Calculated properties

Within r²SCAN+rVV10, AlICl₆ (P2₁, No. 4) is found to have a formation energy from the elements of -1.10 eV/atom.
Within vdW-DF-cx, LiSmS₂ (R-3m, No. 166) is found to have a formation energy from the elements of -1.90 eV/atom.
Tl₂PbSnSe₄ (C2, No. 5) was studied in r²SCAN+rVV10, where its formation energy from the elements equals -0.51 eV/atom.
Cs₂CoCl₆ (I4/mmm, No. 139) was studied in r²SCAN+U+rVV10, where its formation energy from the elements equals -1.38 eV/atom.
Within r2SCAN, Li3Bi (P63/mmc) is found to have a formation energy from the elements of -0.54 eV/atom. Measurements on Li3Bi (Fm-3m) find a formation enthalpy of -55.5 kcal/mol, or -0.602 eV/atom (298 K).
LiNi₂Si₂ (Pbcm, No. 57) was studied in r2SCAN, where its formation energy from the elements equals -0.46 eV/atom.
Within r²SCAN+rVV10, Rb₅Au₃O₂ (Pbam, No. 55) is found to have a formation energy from the elements of -0.79 eV/atom.
Within r²SCAN+U, VWO₄ (Cmmm, No. 65) is found to have a formation energy from the elements of -2.33 eV/atom.